Ga5Al (P21/m) by DFT (r2SCAN) → absorption cross section per unit volume of a small sphere in water from 400 to 700 nm 3.8 μm²/μm³, absorption cross section per unit volume of a small sphere in water from 700 to 1350 nm 1.8 μm²/μm³
Y4Cu3In (R-3m) by DFT (r2SCAN) → absorption cross section per unit volume of a small sphere in water from 400 to 700 nm 19 μm²/μm³, absorption cross section per unit volume of a small sphere in water from 700 to 1350 nm 9.1 μm²/μm³
intermetallic CaIrBi2 (P4/nmm) by r²SCAN+rVV10 → absorption cross section per unit volume of a small sphere in water from 400 to 700 nm 22 μm²/μm³, absorption cross section per unit volume of a small sphere in water from 700 to 1350 nm 5.4 μm²/μm³
LaZn3Ge (lanthanum zinc germanide) (Cmcm) by DFT (r2SCAN) → absorption cross section per unit volume of a small sphere in water from 400 to 700 nm 13 μm²/μm³, absorption cross section per unit volume of a small sphere in water from 700 to 1350 nm 5.7 μm²/μm³
intermetallic Mg3Au4Ga2 (C2/m) by DFT (r2SCAN) → absorption cross section per unit volume of a small sphere in water from 400 to 700 nm 13 μm²/μm³, absorption cross section per unit volume of a small sphere in water from 700 to 1350 nm 3.2 μm²/μm³
AgBi2S4 (silver bismuth sulfide) (Fd-3m) by r²SCAN+rVV10 → absorption cross section per unit volume of a small sphere in water from 400 to 700 nm 5.5 μm²/μm³, absorption cross section per unit volume of a small sphere in water from 700 to 1350 nm 3.2 μm²/μm³
VNi12Ge3 (vanadium nickel germanide) (P4/mmm) by DFT (r2SCAN) → absorption cross section per unit volume of a small sphere in water from 400 to 700 nm 13 μm²/μm³, absorption cross section per unit volume of a small sphere in water from 700 to 1350 nm 2.3 μm²/μm³
LaNiPN (P4/nmm) by DFT (r2SCAN) → absorption cross section per unit volume of a small sphere in water from 400 to 700 nm 11 μm²/μm³, absorption cross section per unit volume of a small sphere in water from 700 to 1350 nm 11 μm²/μm³
intermetallic ScTi2Ir9 (P4/mmm) by DFT (r2SCAN) → absorption cross section per unit volume of a small sphere in water from 400 to 700 nm 7.1 μm²/μm³, absorption cross section per unit volume of a small sphere in water from 700 to 1350 nm 4.7 μm²/μm³
Mg6Pt5 (Cmmm) by DFT (r2SCAN) → absorption cross section per unit volume of a small sphere in water from 400 to 700 nm 22 μm²/μm³, absorption cross section per unit volume of a small sphere in water from 700 to 1350 nm 3.6 μm²/μm³
intermetallic La4ScMg (P4/mmm) by DFT (r2SCAN) → absorption cross section per unit volume of a small sphere in water from 400 to 700 nm 17 μm²/μm³, absorption cross section per unit volume of a small sphere in water from 700 to 1350 nm 3.8 μm²/μm³
La2IrInC (P4/mmm) by DFT (r2SCAN) → absorption cross section per unit volume of a small sphere in water from 400 to 700 nm 24 μm²/μm³, absorption cross section per unit volume of a small sphere in water from 700 to 1350 nm 6.4 μm²/μm³